{"compound": "baddeleyite (zirconium(IV) oxide)", "system": "silicon–oxygen defect pair (Si_Zr–O_i), -1 charge state, S = 1/2, symmetry close to C1", "method": "DD-PBE0 on HSE06 geometries", "remark": "this charge is never the stable one", "combined contribution of all oxygen atoms to the net spin magnetisation [electrons]": 1.01, "combined contribution of all silicon atoms to the net spin magnetisation [electrons]": 0.01, "combined contribution of all zirconium atoms to the net spin magnetisation [electrons]": -0.02}